Computed values

Within r²SCAN on HSE06 geometries, Zn on La's site in hexagonal La2O3 [P-3m1] (charge -2, spin 1/2, about Cs symmetry) (remark: this charge is never the stable one) is found to have a total lanthanum spin population of 0.16 electrons, a total oxygen spin population of 0.37 electrons and a total zinc spin population of 0.47 electrons.